Simulation summary

Task: estimate the LAK + Boltzmann transport with a constant relaxation time result for CoHfAs (space group Pnma, orthorhombic) (r2SCAN-optimized geometry with lattice parameters b < a < c) (remark: the same calculation in r2SCAN missed its lab check on Hall coefficients for a constant mean free path; its Fermi surface is small, so slight doping could change this greatly).
Answer: ordinary Hall effect (OHE) coefficient in a weak a-axis magnetic field at 295 K (negative for electrons) -314 ×10⁻¹⁰ m³/C, ordinary low-field Hall coefficient RH for B ∥ b at 295 K (negative for electrons) -4.61 ×10⁻¹⁰ m³/C, 295 K low-field ordinary Hall coefficient (B along c, electrons negative, holes positive) 178 ×10⁻¹⁰ m³/C and directionally averaged low-field Hall coefficient R0 at T = 295 K -46.9 ×10⁻¹⁰ m³/C

Task: estimate the LAK on r2SCAN geometries result for an O atom (bonded to 1 In and 2 Ga; to 2 In and 2 Ga without the defect; 3.44 Å from the defect) at interstitial H (charge -1; as a hydroxyl; nearest metals Ga at 2.3 Å, In at 2.7 Å, Ga at 2.9 Å, In at 2.9 Å and Ga at 2.9 Å) in amorphous In-Ga-Zn oxide (In:Ga:Zn = 2:2:1) (remark: such values missed their lab check; a learned potential made the glass; metals trap two of the electrons, and in HSE06 such forms are almost never as stable as charge +1).
Answer: nuclear quadrupole coupling constant C_Q of ¹⁷O -3.47 MHz

Q: What does r2SCAN-D4//ωB97X-D3(BJ) give for the gas-phase dissociative electron attachment e⁻ + RhCp(CO)(SMe2) → Rh(CO)(SMe2)⁻ + Cp (remark: not checked against measurements)?
A: The Eth (thermochemical, 0 K) is 2.26 eV.

Q: What does scalar-relativistic r2SCAN give for a pair of neutral Cr and Sn atoms in vacuum (lowest state identified, negative values mean the tin end is negative)?
A: The dipole moment function μ(R) at R = 2.2 Å is -2.74 D and the dipole moment function μ(R) at R = 2.4 Å is -2.53 D.

Task: estimate the ωB97M-V//ωB97X-D3(BJ) result for the gas-phase ion-pair formation e⁻ + CF3CH=CF2 → CF2=CH⁻ + CF3⁺ + e⁻ (parent molecule: 1,1,3,3,3-pentafluoropropene) (remark: not checked against measurements).
Answer: Eth (thermochemical, 0 K) 11.80 eV

Task: estimate the PBE0-D3(BJ)//ωB97X-D3(BJ) result for the gas-phase dissociative electron attachment e⁻ + ZrEtCl → ZrEt + Cl⁻ (remark: not checked against measurements; a ground state's spin is unsure).
Answer: Eth (thermochemical, 0 K) 1.91 eV

Task: estimate the a mean-field microkinetic model on r2SCAN+rVV10//rev-vdW-DF2 (worse than guessing on published processes) result for TiSi2 thermal ALD with sequential Ti[CH3CH(CH3)O]4 and SiH3Cl pulses on Si-terminated C54-type TiSi2(111) (doses: 10 Pa for 2 s then 100 Pa for 10 s, with 5 s purges) (remark: this model missed its lab check; the model has no sink for the precursor's carbon, so any that stays limits growth; saturation is unsure, as dense layers rebuild the surface; no growth of TiSi2, with solid SiC favoured; that may be false, as this functional puts deposition too far uphill; not yet steady).
Answer: net growth per cycle of silicon at a deposition temperature of 100 °C 0.0066 atoms/nm² and net growth per cycle of titanium at a deposition temperature of 100 °C 0.00 atoms/nm²

Q: What does LC-ωPBE-D3(BJ)/SMD//B3LYP-D4 give for the aqueous cleavage of the Si-O bond of Si(OSiH3)(OH)2-OSiH3 (a cluster model of SiO2) by HCl (3 further explicit waters, etchant at 1 mol/L, its parts already together, an alternative to the lowest path found, direct path with no adduct) (remark: this method missed its lab check)?
A: The activation free energy at 25 °C (largest rise from the reactants or any earlier minimum) is 92.0 kJ mol⁻¹.

Task: estimate the DFT-r2SCAN result for Lu-doped wurtzite GaN with Lu on 33.3% of cation sites ((0001) epitaxial film, -3% biaxial strain, alloy modeled by one Ga32Lu16N48 SQS) (remark: not checked against measurements).
Answer: static dielectric constant perpendicular to c at fixed strain 10.10 and low-frequency dielectric constant for E ∥ c, clamped cell 11.68

Q: What does PBEsol on r2SCAN+rVV10 geometries give for rutile TiO2 codoped with 1 Bi_Ti and 1 F_O per 8 f.u. (lowest-energy arrangement identified, zero stress, space group Cm (No. 8), axes of the ideal rutile cell with a ≤ b) (remark: not checked against measurements)?
A: The a-axis Born effective charge averaged over the Ti atoms is 5.53 e, the ⟨Z*bb⟩ of Ti is 5.53 e, the avg. Ti Born effective charge (BEC, cc component) is 6.69 e, the a-axis Born effective charge averaged over the Bi atoms is 4.84 e, the ⟨Z*bb⟩ of Bi is 4.84 e and the avg. Bi Born effective charge (BEC, cc component) is 6.06 e.

Task: estimate the DFT-r2SCAN result for an O atom (bonded to 3 In and 1 Zn; 3.50 Å from the defect) at interstitial H (charge -1; as H on metal; nearest metals Zn at 1.6 Å, Ga at 1.8 Å, In at 3.0 Å, In at 3.2 Å and Zn at 3.3 Å) in In-Ga-Zn oxide (amorphous, 2:1:1 metal atomic ratio) (remark: such values missed their lab check; a learned potential made the glass; usually not the lowest form at this charge; the sign means little, as η is near 1).
Answer: nuclear quadrupole coupling constant C_Q of ¹⁷O 1.82 MHz and asymmetry ηQ of the quadrupole coupling tensor 0.97

Q: What does transition-state theory on HSE06-D3(BJ)//r2SCAN+rVV10 give for the reaction Ru(EtCp)2 → C14H17Ru* + H* (by C-H scission, and then H2O leaves to the gas; Ru(EtCp)2 = bis(ethylcyclopentadienyl)ruthenium) at a full inhibitor layer of acetylacetone (enol) (bound by Hacac + OH* → C5H7O2* + H2O; 2.8 per nm²), less one molecule per cell, on wurtzite CoO(0001) with 5.7 bridging OH per nm² (a model of cobalt's native oxide) (1.40 nm² cell, gas at 10 Pa) (remark: not checked against measurements; with estimated vibrations)?
A: The Ea for desorption of the gaseous product (Arrhenius, 250 °C) is 0.77 eV and the log10(k_des/s⁻¹) of the gaseous product at 250 °C is 9.7.